Within PBEsol + non-self-consistent spin-orbit coupling on rescaled r2SCAN geometries, an unsupported 4.05-nm-thick nanosheet with (111) faces, made of Au (gold) [Fm3̄m] ([101̄] transport, 17 ML slab, 300 K) (remark: not checked against measurements) is found to have a ballistic conductance per width of 47.0 G₀/nm, a ballistic conductance per cross-sectional area of 0.908 ×10¹⁵ S/m², a ratio to the bulk's ballistic conductance per area of 0.991 and a ratio to the bulk's conductivity (at the same constant relaxation time) of 0.939.